Formula & Symmetry & Case & Method & Remark & Result \\
\hline
Ca3Zn2Ga intermetallic & #123 & - & PET-OMat-S (machine-learned potential) & - & elastic constant C44 30.86 GPa; Poisson's ratio (Hill average) 0.217; longitudinal speed of sound in a polycrystal 4.256 km/s; transverse speed of sound in a polycrystal 2.559 km/s; elastic Debye temperature 288.2 K \\
A15 Nb3Au & - & neutral vacancy on the Au sublattice, cell size N_atoms = 32 & r2SCAN meta-GGA & - & mean outward shift of the defect site's first shell of neighbours -0.072 Å; largest shift of a host atom 0.082 Å \\
Ga3P2As & #9 & - & MACE-MPA-0 (machine-learned potential) & - & volume 21.7 Å³/atom \\
CrCl3 & - & sheet & SevenNet-l3i5 (machine-learned potential) & - & mean in-plane Young's modulus of the sheet 35.51 N/m \\
BaPt2In intermetallic & #194 & (10-10) facet, d_slab = 8.0 Å & r2SCAN meta-GGA & - & calculated band gap 0.00 eV \\
PuOsB4 (plutonium osmium boride) & #65 & - & DFT (PBEsol) & not the ground state & density of states within about 0.4 eV of the Fermi level 0.851 states/eV per atom; spin polarisation near the Fermi level 71.48 %; largest spin moment on one atom 4.122 μB \\
ordered Ge1.5Si1.5C2 & #5 & Si-site Sn (site 3 of 3), 1 out of 15 & r2SCAN meta-GGA & - & density of states within about 0.4 eV of the Fermi level 0.120 states/eV per atom \\
Ag2GaS3 (silver gallium sulfide) & #9 & (010) facet, d_slab = 17.9 Å & HSE06 hybrid DFT & - & density of states within about 0.2 eV of the Fermi level 0.490 states/eV per atom \\
MnCu3Al4 intermetallic & #123 & (110) facet, d_slab = 4.1 Å & HISS & doubtful: it includes the strain energy of another functional's geometry & surface energy 1.00 J/m2 \\
YZrP2 (yttrium zirconium phosphide) & #166 & (10-10) facet, d_slab = 7.7 Å & r2SCAN meta-GGA & - & mean distance to the nearest neighbour 2.587 Å; distance between the film's outermost nuclei 6.617 Å; shortest distance between two atoms 2.474 Å \\
Ca2PdPtIn & C2 & - & r2SCAN meta-GGA & - & energy of formation -0.88 eV/atom \\
RuCoNiAl & - & (100) film, about 7 Å thick, with Ir for the outermost Al & HSE12s & - & net moment 1.31 μB/atom \\